{"formula": "Na2Zn2CSe", "sg": "#99", "case": "under uniaxial strain of -1.2% in the [001] direction", "xc": "vdW-DF-cx", "hole effective mass (harmonic mean over directions) [m_e]": 0.797}